LDA predicts that an anatase TiO₂ supercell of 16 formula units with 1 O replaced by N and 1 H added interstitially (most stable configuration found, fully relaxed, Pm symmetry, ideal anatase axes, a ≤ b) (remark: the same calculation in r2SCAN+rVV10 missed its lab check) has a polar soft-mode frequency ωSM along a of 250 cm⁻¹, a soft phonon frequency for polarization along b of 245 cm⁻¹, a wavenumber of the soft transverse optical phonon polarised along c of 344 cm⁻¹, a relative weight of the soft mode in the phonon part of the permittivity (E ∥ a) of 0.48, a fraction of the b-axis ionic permittivity due to the soft mode of 0.53 and a relative contribution of the soft mode to the lattice dielectric constant along c of 0.79.
r2SCAN+rVV10 predicts that the 8-formula-unit BaTiO₃ perovskite supercell with 7 Zr substituted for Ti (single SQS, zero stress, space group P1, pseudocubic axes with a ≤ b ≤ c) (remark: this method missed its lab check; functionals disagree on whether it's polar; the cell is polar, so this may be a frozen ferroelectric's response; its symmetry isn't settled) has a polar soft-mode frequency ωSM along a of 67 cm⁻¹, a soft phonon frequency for polarization along b of 65 cm⁻¹, a wavenumber of the soft transverse optical phonon polarised along c of 65 cm⁻¹, a relative weight of the soft mode in the phonon part of the permittivity (E ∥ a) of 0.56, a fraction of the b-axis ionic permittivity due to the soft mode of 0.33 and a relative contribution of the soft mode to the lattice dielectric constant along c of 0.56.
LDA predicts that La/Al co-doped SrTiO₃ perovskite (1 La replacing Sr and 1 Al replacing Ti per 4 f.u.) (most stable configuration found, (001)-oriented film, 0% epitaxial strain, P1 symmetry, pseudocubic a ≤ b) (remark: the same calculation in r2SCAN+rVV10 missed its lab check; for one orientation of the dopants; the cell is polar, so this may be a frozen ferroelectric's response; r2SCAN+rVV10 missed a lab check of how strain shifts anatase's soft mode; omits the quantum motion that keeps real SrTiO3 non-polar) has a polar soft-mode frequency ωSM along a of 92 cm⁻¹, a soft phonon frequency for polarization along b of 100 cm⁻¹, a wavenumber of the soft transverse optical phonon polarised along c of 172 cm⁻¹, a relative weight of the soft mode in the phonon part of the permittivity (E ∥ a) of 0.21, a fraction of the b-axis ionic permittivity due to the soft mode of 0.31 and a relative contribution of the soft mode to the lattice dielectric constant along c of 0.38.
r2SCAN+rVV10 gives the layered Ruddlesden-Popper perovskite Ba₃Hf₂O₇ (I4/mmm film, (001) orientation, biaxial strain of 0%, a ≤ b along the ideal Ruddlesden-Popper axes) (remark: this method missed its lab check; r2SCAN+rVV10 missed a lab check of how strain shifts anatase's soft mode) a polar soft-mode frequency ωSM along a of 113 cm⁻¹, a soft phonon frequency for polarization along b of 113 cm⁻¹, a wavenumber of the soft transverse optical phonon polarised along c of 131 cm⁻¹, a relative weight of the soft mode in the phonon part of the permittivity (E ∥ a) of 0.18, a fraction of the b-axis ionic permittivity due to the soft mode of 0.18 and a relative contribution of the soft mode to the lattice dielectric constant along c of 0.24.
LDA gives TiO₂ (rutile) ((101) film at +2% biaxial strain, space group P1, the ideal rutile cell's axes) (remark: the same calculation in r2SCAN+rVV10 missed its lab check; its symmetry isn't settled; r2SCAN+rVV10 missed a lab check of how strain shifts anatase's soft mode; undoped rutile TiO2 comes out much too soft) a polar soft-mode frequency ωSM along a of 67 cm⁻¹, a soft phonon frequency for polarization along b of 78 cm⁻¹, a wavenumber of the soft transverse optical phonon polarised along c of 67 cm⁻¹, a relative weight of the soft mode in the phonon part of the permittivity (E ∥ a) of 0.14, a fraction of the b-axis ionic permittivity due to the soft mode of 0.33 and a relative contribution of the soft mode to the lattice dielectric constant along c of 0.19.
r2SCAN+rVV10 predicts that the 8-formula-unit SrZrO₃ perovskite supercell with 6 Ba substituted for Sr (unstressed P21/m structure, one quasi-random configuration, a ≤ b ≤ c in pseudocubic notation) (remark: this method missed its lab check; its symmetry isn't settled) has a polar soft-mode frequency ωSM along a of 81 cm⁻¹, a soft phonon frequency for polarization along b of 73 cm⁻¹, a wavenumber of the soft transverse optical phonon polarised along c of 131 cm⁻¹, a relative weight of the soft mode in the phonon part of the permittivity (E ∥ a) of 0.19, a fraction of the b-axis ionic permittivity due to the soft mode of 0.20 and a relative contribution of the soft mode to the lattice dielectric constant along c of 0.32.
r2SCAN+rVV10 gives perovskite SrHfO3 with 1 Ga for Hf and 1 F for O in 8 formula units (lowest arrangement found, stress-free, space group P1, pseudocubic axes a ≤ b ≤ c) (remark: this method missed its lab check) a polar soft-mode frequency ωSM along a of 248 cm⁻¹, a soft phonon frequency for polarization along b of 255 cm⁻¹, a wavenumber of the soft transverse optical phonon polarised along c of 191 cm⁻¹, a relative weight of the soft mode in the phonon part of the permittivity (E ∥ a) of 0.09, a fraction of the b-axis ionic permittivity due to the soft mode of 0.10 and a relative contribution of the soft mode to the lattice dielectric constant along c of 0.14.
r2SCAN+rVV10 predicts that Ruddlesden-Popper Sr₃Ti₂O₇ with 2 Ti replaced by Zr per 2 formula units (lowest arrangement found, stress-free, space group P21/m, the ideal Ruddlesden-Popper cell's axes a ≤ b) (remark: this method missed its lab check; functionals disagree on whether it's polar; its symmetry isn't settled) has a polar soft-mode frequency ωSM along a of 103 cm⁻¹, a soft phonon frequency for polarization along b of 103 cm⁻¹, a wavenumber of the soft transverse optical phonon polarised along c of 185 cm⁻¹, a relative weight of the soft mode in the phonon part of the permittivity (E ∥ a) of 0.35, a fraction of the b-axis ionic permittivity due to the soft mode of 0.35 and a relative contribution of the soft mode to the lattice dielectric constant along c of 0.18.
GGA-PBEsol predicts that rutile-phase TiO₂ containing 2 Al in place of Ti and 1 vacant O site per 16 formula units (lowest arrangement found, (101) film at 0% biaxial strain, space group Cm, the ideal rutile cell's axes) (remark: the same calculation in r2SCAN+rVV10 missed its lab check; functionals give different space groups; for one orientation of the dopants; the cell is polar, so this may be a frozen ferroelectric's response; r2SCAN+rVV10 missed a lab check of how strain shifts anatase's soft mode; undoped rutile TiO2 comes out much too soft) has a polar soft-mode frequency ωSM along a of 65 cm⁻¹, a soft phonon frequency for polarization along b of 65 cm⁻¹, a wavenumber of the soft transverse optical phonon polarised along c of 65 cm⁻¹, a relative weight of the soft mode in the phonon part of the permittivity (E ∥ a) of 0.25, a fraction of the b-axis ionic permittivity due to the soft mode of 0.25 and a relative contribution of the soft mode to the lattice dielectric constant along c of 0.43.
LDA gives the layered Ruddlesden-Popper perovskite Sr₅Ti₄O₁₃ ((001) film at 0% biaxial strain, space group Ccce, the ideal Ruddlesden-Popper cell's axes a ≤ b) (remark: the same calculation in r2SCAN+rVV10 missed its lab check; functionals disagree on whether it's polar; r2SCAN+rVV10 missed a lab check of how strain shifts anatase's soft mode) a polar soft-mode frequency ωSM along a of 60 cm⁻¹, a soft phonon frequency for polarization along b of 60 cm⁻¹, a wavenumber of the soft transverse optical phonon polarised along c of 180 cm⁻¹, a relative weight of the soft mode in the phonon part of the permittivity (E ∥ a) of 0.20, a fraction of the b-axis ionic permittivity due to the soft mode of 0.20 and a relative contribution of the soft mode to the lattice dielectric constant along c of 0.14.
LDA predicts that anatase TiO2 with 1 Al for Ti and 1 Ta for Ti in 16 formula units (lowest arrangement found, stress-free, space group Pmm2, the ideal anatase cell's axes a ≤ b) (remark: the same calculation in r2SCAN+rVV10 missed its lab check) has a polar soft-mode frequency ωSM along a of 251 cm⁻¹, a soft phonon frequency for polarization along b of 212 cm⁻¹, a wavenumber of the soft transverse optical phonon polarised along c of 325 cm⁻¹, a relative weight of the soft mode in the phonon part of the permittivity (E ∥ a) of 0.58, a fraction of the b-axis ionic permittivity due to the soft mode of 0.18 and a relative contribution of the soft mode to the lattice dielectric constant along c of 0.11.
LDA predicts that rutile TiO₂–SnO₂ with (101) superlattice ordering (layer thicknesses of 2 and 1 cation planes, stress-free P21/c structure, axes labeled as in ideal rutile) (remark: the same calculation in r2SCAN+rVV10 missed its lab check; the rutile cell can't hold a distortion that may lower it; undoped rutile TiO2 comes out much too soft) has a polar soft-mode frequency ωSM along a of 160 cm⁻¹, a soft phonon frequency for polarization along b of 122 cm⁻¹, a wavenumber of the soft transverse optical phonon polarised along c of 119 cm⁻¹, a relative weight of the soft mode in the phonon part of the permittivity (E ∥ a) of 0.43, a fraction of the b-axis ionic permittivity due to the soft mode of 0.59 and a relative contribution of the soft mode to the lattice dielectric constant along c of 0.10.